DFT results

r2SCAN run on Ru2Al3 in I4/mmm, no. 139, Si-for-Ru substitution finished: atomic magnetic moment of silicon = 0 μ_B, V_rel = 2.6 Å³, minimum Si-Al distance = 2.64 Å, minimum Si-Ru distance = 2.64 Å